Ba3Sc2O5S [P4/mmm] | r2SCAN | hole effective mass m$_{h}$* in the (001) plane: 1.0 m_0
silicon monoselenide [Cmc2$_{1}$, #36] | r2SCAN+rVV10 | bulk modulus B: 23.3 GPa
Ba$_{2}$LaNpO$_{6}$ [P2$_{1}$/c, #14] | r2SCAN+U | total magnetic moment per atom: 0.00 Bohr magnetons per atom
CaMgPd [P$\bar{6}$2m, #189] | r2SCAN | formation energy: -0.59 eV/atom
Ba$_{5}$Ga$_{2}$Se$_{8}$ [Cmce, #64] | r2SCAN+rVV10 shifted to the HSE06 gap | direct optical absorption onset E$_{onset}$ at 1 μm⁻¹: 2.97 eV | calculated energy difference ΔE (absorption onset minus band gap): 0.12 eV | direct optical absorption onset E$_{onset}$ at 10 μm⁻¹: 3.66 eV | coefficient of direct absorption for 589 nm light: 0.00 per μm | theoretical maximum power conversion efficiency of a 0.5 μm thick solar cell from direct absorption: 4.7 %
PbCu$_{2}$(SeO$_{3}$)$_{3}$ [P$\bar{1}$, #2] | r2SCAN shifted to the HSE06 gap | principal refractive index at 589 nm approximately along b*: 1.96 | principal refractive index at 589 nm (31° from a): 2.04 | principal refractive index at 589 nm (axis inclined 15° to c): 2.08
sodium thallide [Cmcm, #63] | r2SCAN | width of the photon-energy range with hyperbolic dispersion: 0.00 eV | interband ε$_{2}$ averaged over 800–2500 nm: 35
Sr$_{2}$Ag$_{3}$In$_{4}$Al [P$\bar{4}$m2, #115] | r2SCAN | Im ε$_{inter}$ at ħω = 0.5 eV: 94 | Im ε$_{inter}$ at ħω = 0.75 eV: 40 | Im ε$_{inter}$ at ħω = 1 eV: 20 | Im ε$_{inter}$ at ħω = 1.25 eV: 17 | Im ε$_{inter}$ at ħω = 1.5 eV: 16 | Im ε$_{inter}$ at ħω = 2 eV: 15
LaRuGa$_{3}$ [Pm$\bar{3}$m, #221], 99Ru Mössbauer resonance | r2SCAN | δ(Ru) relative to metallic Ru: -0.46 mm/s | quadrupolar coupling constant at the Ru nucleus: 0.18 mm/s | electric field gradient (EFG) V$_{zz}$ at ruthenium nuclei: 2.38 ×10²¹ V/m² | electric field gradient asymmetry η at the ruthenium nucleus: 0.00
Sc$_{3}$Rh$_{3}$Ga$_{8}$ [Immm, #71] | r2SCAN | interband ε$_{2}$ averaged over 800–2500 nm: 38
C$_{5}$H$_{4}$BF$_{3}$N$_{2}$O$_{3}$ [Pca2$_{1}$, #29] | r2SCAN+rVV10 | number of 2p electrons per oxygen atom in filled states: 4.4 | O 2p-band center vs. VBM (occupied states): -2.46 eV | number of 2p electrons per nitrogen atom in filled states: 2.3 | N 2p-band center vs. VBM (occupied states): -6.40 eV | number of 2p electrons per fluorine atom in filled states: 5.6 | F 2p-band center vs. VBM (occupied states): -2.98 eV
LiCo(CO$_{3}$)$_{2}$·4H$_{2}$O [Cc, #9] | r2SCAN+U+rVV10 | mean atoms-in-molecules (AIM) basin volume for Li: 3.1 Å³ | mean atoms-in-molecules (AIM) basin volume for Co: 7.6 Å³ | mean atoms-in-molecules (AIM) basin volume for H: 1.9 Å³ | mean atoms-in-molecules (AIM) basin volume for C: 3.4 Å³ | mean atoms-in-molecules (AIM) basin volume for O: 17.0 Å³
Y$_{2}$Cu$_{2}$Al [P4/mbm, #127] | r2SCAN | mean atoms-in-molecules (AIM) basin volume for Y: 16.1 Å³ | mean atoms-in-molecules (AIM) basin volume for Cu: 21.9 Å³ | mean atoms-in-molecules (AIM) basin volume for Al: 24.7 Å³
K$_{3}$Ba$_{2}$NpO$_{6}$ [C2/m, #12], 237Np Mössbauer resonance | r2SCAN | Np Mössbauer isomer shift with respect to NpAl$_{2}$: -35 mm/s
PuPt3 [Pm-3m] | r2SCAN | orbital-resolved DOS at E$_{F}$ for Pu 6d (eV⁻¹ per Pu atom): 0.14 | orbital-resolved DOS at E$_{F}$ for Pu 5f (eV⁻¹ per Pu atom): 3.60 | orbital-resolved DOS at E$_{F}$ for Pt 5d (eV⁻¹ per Pt atom): 0.17
Zr$_{5}$Sn$_{3}$P [P6$_{3}$/mcm, #193] | r2SCAN | L* value: 76 | CIELAB a* (+ red, − green): 0.00 | yellowness (b*): 5 | C* value in CIELAB color space: 5